DFT results

When CdZn₂CrTe₄ (I222) is calculated with r2SCAN+rVV10, the largest atomic moment is 3.63 μB, the magnetisation is 0.19 T, the size of the spin polarisation at Fermi level is 100 % and the lead of parallel spins over the best other order is 8 meV per magnetic atom.